First-principles data

| crystal | space group | functional | formation enthalpy [eV/atom] |
|---|---|---|---|
| Na2LiSbS4 | I-4 | DFT (PBEsol) | -0.80 |
| cubic In₄ScY₃ | Im3̄m, no. 229 | DFT (PBEsol) | -0.52 |